| Compound | Symmetry | System | Functional | Remark | Result |
|---|---|---|---|---|---|
| amorphous In-Ga-Zn-O (In:Ga:Zn = 3:2:1) | - | O atom (bonded to 2 In and 1 Ga; 3.94 Å from the defect) at an O vacancy (charge 0; the missing O was bonded to 3 In; nearest metals In at 1.7 Å, In at 2.0 Å, In at 2.3 Å, Ga at 3.0 Å and Ga at 3.5 Å) | HSE06 on r2SCAN geometries | such values missed their lab check; a learned potential made the glass | oxygen-17 quadrupolar coupling C_Q 5.45 MHz |
| wurtzite GaN | P63mc | O on N's site next to S on N's site, net spin 1 μB at charge +1 and 0 μB at charge 0 | HSE | one charge is never the lowest (negative U); the pair isn't bound at some charges | configuration-coordinate difference ΔQ between the q = +1 and q = 0 equilibrium geometries 4.47 amu^½ Å; ΔR$_{max}$ between charge states +1 and 0 0.70 Å |
| short-circuited TaN(111)/Pca2_1-Hf$_{0.5}$Zr$_{0.5}$O$_{2}$(001)/TaN(111) heterostructure with each electrode terminated by its Ta plane | - | 8 cation planes thick, ordered alloy, rock-salt TaN strained to fit the film, abrupt single-domain model, polarization counted from cubic fluorite, with 1/2 O removed and 1/2 F added for each outermost cation at its top interface, polarized away from the top interface | TASK on r2SCAN+rVV10 geometries | the same calculation in HSE06 missed its lab check | E$_{C}$ − E$_{F}$ at the interface that the polarisation points away from 1.46 eV; electron Schottky barrier height with polarization pointing toward the interface 2.09 eV; hole barrier height for polarization directed away from the interface 3.89 eV; hole barrier height for polarization directed toward the interface 3.27 eV |
| Mo(cyclo[CCHCHCHCHCH]) adsorbed on Si-terminated Mo3Si(110) precovered with 17.7 Si per nm² | - | 1.35 nm² cell | rev-vdW-DF2 | the surface itself rearranges; the layer rearranges into a lower form than its reference; the search may have missed a lower arrangement of the layer | nearest-neighbour Mo_ads–Si_surf distance 2.43 Å; nearest-neighbour C_ads–Si_surf distance 1.92 Å; longest Mo–C bond in the adsorbed species 2.36 Å; maximum C-C bond length within the adsorbate 1.44 Å |
| transition state of the gas-phase silylation Mo((CH3)3CN)2Cl2 + Si2H6 → Mo((CH3)3CN)2(SiH3)Cl + SiH3Cl | - | on the singlet surface | ωB97X-D3(BJ) | - | absolute value of the imaginary frequency 86 1/cm; Mo···Si separation in the additional bonding contact between the reactants 2.77 Å; MBO(Mo–Si) for the additional bond between reactants 1 and 2 0.38; length of the shorter additional bond between the reactants (N-Si) 2.66 Å; MBO(N–Si) for the shorter additional inter-reactant bond 0.13; nitrogen–silicon interatomic distance (longer additional reactant–reactant bond) 2.72 Å |
| H$_{2}$(ads) → 2 H(ads) on Al-terminated Al$_{3}$Ta(110), Al precoverage 17.2 nm⁻² | - | in-plane cell area 1.4 nm² | harmonic transition-state theory on RPBE//rev-vdW-DF2 | a stray imaginary mode, so a lower structure may lie near | decadic logarithm of the forward rate coefficient in s⁻¹ at 200 °C -3.0; decadic logarithm of the forward rate coefficient in s⁻¹ at 300 °C -0.8; decadic logarithm of the forward rate coefficient in s⁻¹ at 400 °C 0.7 |
| Ga$_{2}$O$_{3}$ with an amorphous structure | - | Ga atom (bonded to 5 O; 2.53 Å from the defect) at interstitial H (charge -1; as a hydroxyl; nearest metals Ga at 2.4 Å, Ga at 2.5 Å, Ga at 2.7 Å, Ga at 3.3 Å and Ga at 3.3 Å) | LAK on r2SCAN geometries | such values missed their lab check; a learned potential made the glass; metals trap two of the electrons; includes a lasting rearrangement of the glass | nuclear quadrupole coupling constant C_Q of ⁷¹Ga -16.7 MHz |
| third intermediate in the aqueous oxidation of the Ge-Si bond of Ge(SiH3)F2-SiH3 (a cluster model of SiGe) by HO2⁻ | - | 3 further explicit waters, etchant at 1 mol/L, multistep oxidation; at this point: with the bond broken and nothing in its place | ωB97M-V/SMD//B3LYP-D4 | - | net atomic charge of the germanium centre from intrinsic atomic orbitals 0.52 e; charge of the departing Si atom in the intrinsic atomic orbital basis 1.02 e |
| gaseous PCl2(NiPr2) | - | name: dichloro(diisopropylamino)phosphine | r2SCAN-D4//ωB97X-D3(BJ) | not checked against measurements | IE_v 8.50 eV; electron affinity (adiabatic) 1.00 eV; vertical detachment energy of the anion 3.12 eV |
| clean Ge(100)-p(2×2) with buckled dimers | - | band of the C-H stretch of CH2 bonded to C and N (the higher in wavenumber of 2 such; one mode per cell) at the reacting site after the step Hf(NEtMe)4 → Hf(NEtMe)3* + NEtMe*, in-plane cell area of 1.3 nm² | r2SCAN+rVV10 | not checked against measurements; the product may have lower forms | per-cell infrared absorption intensity for light polarized normal to the surface 1.4 km/mol |
| c-elemental silicon | - | (Pt$_{\mathrm{Si}}$–Al$_{\mathrm{Si}}$) defect complex, μ$_{tot}$(q = 0) = 1 μB, μ$_{tot}$(q = -1) = 0 μB | r²SCAN | the spin is unsure; such values missed their lab check | energy released on relaxing charge state 0 from the equilibrium geometry of charge state -1 to its own 0.13 eV; Huang–Rhys factor in charge state 0, starting from the geometry of charge state -1 9.3; ħω_eff, charge state q = 0, along the 0/-1 configuration coordinate 14 meV; energy released on relaxing charge state -1 from the equilibrium geometry of charge state 0 to its own 0.14 eV; Huang–Rhys factor in charge state -1, starting from the geometry of charge state 0 9.5; ħω_eff, charge state q = -1, along the 0/-1 configuration coordinate 15 meV |
| NiF$_{2}$(110) slab | - | reaction Ni(PMe3)* + PMe3(g) → Ni(PMe3)2* at a top Ni atom (originally bonded to 5 F), surface area of 1.20 nm² per cell | ωB97M-V//r2SCAN+rVV10 | not checked against measurements | ΔE$_{rxn}$ for the ligand-uptake step 0.51 eV |
| H diffusion along the Σ5 (001) twist grain boundary in fcc Rh | - | - | GGA-PBEsol | the same calculation in r2SCAN missed its lab check | diffusion barrier of interstitial H along [310] 0.28 eV; diffusion barrier of interstitial H along [$\bar{1}$30] 0.28 eV |
| α-cristobalite SiO$_{2}$(101) with a single-silanol density of 4.9 nm⁻² | - | band of the O-H stretch of hydrogen-bonded OH bonded to Hf and Si (one mode per cell) at the reacting site before the step O-HfCl3* + tBuOH → O-HfCl2(OtBu)* + HCl (earlier: HfCl4 binds at O-H and loses Cl as HCl), in-plane cell area of 1.6 nm² | r2SCAN+rVV10 | - | average length of the stretching bonds 0.978 Å; bond-parallel Cartesian force constant k$_{∥}$ between the two bonded atoms 42.9 eV/Å²; H···O hydrogen bond distance 2.15 Å |
| C | Fd-3m | Al on C's site next to a vacancy of C, charge 0, spin 1/2, about Cs symmetry, nucleus: C with 3 C at 1.51 to 1.52 Å and 1 Al at 2.06 Å, with the most spin | PBEsol on HSE06 geometries | - | isotropic HFCC for ¹³C 75.8 MHz; b(¹³C) (where A∥ = a + 2b) 26.6 MHz; spin density integrated over the atom's Voronoi cell 0.238 electrons |
| adsorbate-free Au(111) surface | - | ordered monolayer of the amine C10H6F17N (R-NH2 → RNH2*, R = 1H,1H,2H,2H-perfluorodecyl), surface density 3.43 molecules per nm², 1 in each cell | rev-vdW-DF2 | not checked against measurements; without the herringbone reconstruction | grafting energy per molecule from the vapour onto the ungrafted surface (favourable when negative) -1.29 eV; SAM formation energy per area vs the unfunctionalized surface and gas-phase precursor (favorable when negative) -4.4 eV/nm²; surface work function prior to functionalisation 5.47 eV |